Crystal & Symmetry & System & Theory & Remark & Result \\
\hline
HfNbMn2 & No. 123 & - & PBEsol & - & formation energy -0.19 eV/atom \\
Li7Cu & No. 65 & shear strain of +4.5% between the [010] and [100] directions & PBEsol & - & theoretical band gap 0.00 eV \\
Rb2TeCl4Br2 & No. 139 & ε = +1.6% along [110], all other strain components zero & GLLB-SC & - & theoretical band gap 3.67 eV \\
HfZrTiN3 & No. 11 & - & LAK & - & density of states within about 0.4 eV of the Fermi level 0.343 states/eV per atom \\
AuBiOSe & P4/nmm & - & r2SCAN+rVV10 & doubtful: it includes the strain energy of another functional's geometry & formation energy -0.62 eV/atom \\
TcPt3O6 & Cmmm & +3% biaxial strain in the (010) plane & HSE06 & - & volume 11.6 Å³/atom \\
Ge3SeTe2 & No. 59 & - & BEEF-vdW & - & theoretical smallest direct gap 0.762 eV \\
LaNbO4 & I41/a & - & PBEsol & doubtful & hole mass (harmonic mean over directions) 2.188 m_e \\
RuPd4CoSi3 & Amm2 & - & PBEsol & without LO-TO splitting & highest zone-center phonon 408 cm-1 \\
Cs3In3As2 & R-3m & on the lattice of Cs3In3P2 & PBEsol & doubtful: the average over energy may be far from the value at the Fermi level itself, and can even change the other way & density of states within about 0.2 eV of the Fermi level 1.055 states/eV per atom \\
Sr2LaMn2O7 & No. 107 & antiferromagnetic order between adjacent (100) planes & SOGGA11 & doubtful: it includes the strain energy of another functional's geometry & energy relative to the ferromagnetic start 36.76 meV per Mn atom \\
MgLi2GeS4 & No. 121 & keeping the MgLi2SnS4 lattice & DD-r2SCANH & - & theoretical smallest direct gap 4.420 eV \\